{"formula": "monoclinic indium hafnium sulfide In2HfS3", "sg": "P21/m, no. 11", "case": "wavelength: 487, thickness: 500, diameter: 5, bias: 0, gap: HSE06, bands: semilocal, shift: 0.41", "xc": "AMSET (on r²SCAN's bands)", "remark": "with an input set by hand", "electron mobility in the photodiode [cm²/Vs]": 65.2, "hole mobility in the photodiode [cm²/Vs]": 57.9}
{"formula": "(001) tetragonal ordered Hf0.25Zr0.75O2 surface", "sg": "I-42m, no. 121", "xc": "r2SCAN", "surface formation energy [J/m^2]": 1.42}